Computed values

Formula  Case  Method  Remark  Result
a-SiO2 surface, OH coverage 4.1 nm⁻²  etch step (*O)2Si(OH)2 + HF(g) → (*O)SiF(OH)2 + *OH (HF breaking the Si-O back bond, with a neighbouring group of the surface as the proton's relay), Si site with initial Si–O bond lengths of 1.60, 1.63, 1.64 and 1.64 Å, cell area 1.45 nm²  rev-vdW-DF2//r2SCAN+rVV10  r2SCAN+rVV10 missed its lab check on barriers; one patch of a glass that a learned potential made; one site of one small amorphous model; the surface is metastable, as it has a lower form  activation barrier (from the adsorbed state) 1.92 eV; transition-state energy (relative to the separated reactants) 1.34 eV; reverse barrier 1.84 eV
otherwise hydrogen-covered silicon (001)-(2×1) surface with SB steps in the nonrebonded configuration  reaction NH3(g) → NH2* + H* (dissociative adsorption) at two neighbouring atoms of a step's edge (bare Si and bare Si), A = 4.73 nm² per surface cell  RPBE//r2SCAN+rVV10  r2SCAN+rVV10 missed its lab check on barriers; a spin crossing wasn't calculated  activation barrier (from the adsorbed state) 0.44 eV; transition-state energy (relative to the separated reactants) -0.53 eV; reverse barrier 1.39 eV
β-Si3N4(0001) with 6.0 × 10¹⁴ cm⁻² OH and 6.0 × 10¹⁴ cm⁻² NH  reaction Ru(PhEt)(Et-chd) → RuC8H12(H)* + C8H10* (addition of the surface's N-H to its Et-chd ligand and its Ru, with what it took from the surface in brackets, in which further bonds part too; Ru(PhEt)(Et-chd) = (1-ethyl-1,4-cyclohexadiene)(ethylbenzene)ruthenium), A = 1.50 nm² per cell  r2SCAN+rVV10  this method missed its lab check on barriers; a higher saddle may lie on the way; a lower path may exist; a spin crossing wasn't calculated; the slab has a lower form  activation barrier (from the adsorbed state) 2.50 eV; transition-state energy (relative to the separated reactants) 1.59 eV